Calculations on a surface Ni atom (bonded to 9 Ni, and to Cl of the adsorbate; level with the adsorbate-free surface's top heavy atom; one of 3 alike) beside the adsorbed product of the step MoO2Cl2 → MoO2Cl* + Cl* on bare (111)-oriented nickel surface (adsorbate coverage of 1.20 per nm²) with PBEsol ΔSCF on r2SCAN+rVV10 geometries (remark: its lab check passed, but had no case like this; the product may have lower forms; about the mean of a spin-split line) yield a Ni 2p3/2 BE shift from the substrate signal of -0.24 eV.